A15 trivanadium silicide in Pm-3n, +1% (001) biaxial strain by PBEsol => ρ_calc 5.921 g/cc, average distance from each atom to its closest neighbor 2.373 angstrom, d_min(Si–first shell) 2.593 angstrom, longest Si bond length in the first coordination shell 2.615 angstrom, strain along the (001) plane normal -1.134 % [measured: unstrained V3Si (Pm-3n): density = 5.74 g/cm³ (specific gravity)]
HfNbCN in P2/m by r²SCAN => ρ_calc 10.75 g/cc, average distance from each atom to its closest neighbor 2.244 angstrom
B3 magnesium selenide by r²SCAN => ρ_calc 3.275 g/cc, average distance from each atom to its closest neighbor 2.572 angstrom, cell parameter a 5.939 angstrom, mean bond length between the Mg site and its 4 nearest neighbours 2.572 angstrom [measured: MgSe (phase not stated): density = 4.21 g/cm³]
K2LiAs in P63/mmc by PBEsol => ρ_calc 2.307 g/cc, average distance from each atom to its closest neighbor 3.090 angstrom, cell parameter a 4.929 angstrom, lattice parameter c 10.95 angstrom, mean bond length between the Li site and its 3 nearest neighbours 2.846 angstrom
W2V2S7Se in Pm by PBE+D3(BJ) => ρ_calc 6.193 g/cc, average distance from each atom to its closest neighbor 2.368 angstrom, cell parameter a 5.488 angstrom, length of lattice vector b 3.165 angstrom, lattice parameter c 11.93 angstrom, ∠(a, c) of the conventional cell 90.28 °
IrPtAgAl in P4mm by PBE => ρ_calc 14.01 g/cc, average distance from each atom to its closest neighbor 2.683 angstrom, cell parameter a 2.867 angstrom, mean bond length between the Ir site and its 12 nearest neighbours 2.744 angstrom
BaAl2HfO6 in Imm2 by PBE => ρ_calc 6.855 g/cc, average distance from each atom to its closest neighbor 2.005 angstrom, cell parameter a 5.537 angstrom, length of lattice vector b 7.605 angstrom, lattice parameter c 5.359 angstrom, mean radius of the first coordination shell around the barium site 2.444 angstrom
cubic magnesium peroxide, -0.5% (110) biaxial strain by LDA => ρ_calc 3.454 g/cc, average distance from each atom to its closest neighbor 1.664 angstrom, d_min(O–first shell) 1.474 angstrom, longest O bond length in the first coordination shell 1.474 angstrom, strain along the (110) plane normal 0.350 % [measured: unstrained MgO2 (Pa-3): density = 3.3 g/cm³]
Sn2WO5 in C2/m by PBEsol => ρ_calc 6.322 g/cc, average distance from each atom to its closest neighbor 1.956 angstrom, cell parameter a 14.25 angstrom, length of lattice vector b 5.656 angstrom, lattice parameter c 7.212 angstrom, ∠(a, c) of the conventional cell 115.0 °
Mg4CdNiO6 in P2/m by LDA => ρ_calc 5.263 g/cc, average distance from each atom to its closest neighbor 2.077 angstrom, cell parameter a 5.194 angstrom, length of lattice vector b 2.999 angstrom, lattice parameter c 7.379 angstrom, ∠(a, c) of the conventional cell 90.18 °
Cd4Mg2S3Se3 in P3m1 by r²SCAN => ρ_calc 4.383 g/cc, average distance from each atom to its closest neighbor 2.539 angstrom, cell parameter a 4.208 angstrom, lattice parameter c 20.54 angstrom, mean bond length between the Mg site and its 4 nearest neighbours 2.533 angstrom
IrCoNiSi6 in Imm2 by PBEsol => ρ_calc 6.531 g/cc, average distance from each atom to its closest neighbor 2.321 angstrom, cell parameter a 3.824 angstrom, length of lattice vector b 5.527 angstrom, lattice parameter c 11.51 angstrom, mean bond length between the Ir site and its 8 nearest neighbours 2.441 angstrom
Sn2SeTe in R-3m by PBE => ρ_calc 6.132 g/cc, average distance from each atom to its closest neighbor 3.077 angstrom, cell parameter a 4.401 angstrom, lattice parameter c 21.50 angstrom, mean bond length between the Sn site and its 6 nearest neighbours 3.111 angstrom
Mg3CdHg2Te6 in Pm by PBE => ρ_calc 5.264 g/cc, average distance from each atom to its closest neighbor 2.834 angstrom, cell parameter a 8.063 angstrom, length of lattice vector b 4.661 angstrom, lattice parameter c 11.35 angstrom, ∠(a, c) of the conventional cell 90.04 °
TiMo2ReS8 in P-6m2 by rev-vdW-DF2 => ρ_calc 5.230 g/cc, average distance from each atom to its closest neighbor 2.411 angstrom, cell parameter a 3.219 angstrom, lattice parameter c 24.15 angstrom, mean bond length between the S site and its 3 nearest neighbours 2.412 angstrom
GeSn3O4 in Cm by rev-vdW-DF2 => ρ_calc 5.968 g/cc, average distance from each atom to its closest neighbor 2.073 angstrom, cell parameter a 4.963 angstrom, length of lattice vector b 4.682 angstrom, lattice parameter c 11.81 angstrom, ∠(a, c) of the conventional cell 92.47 °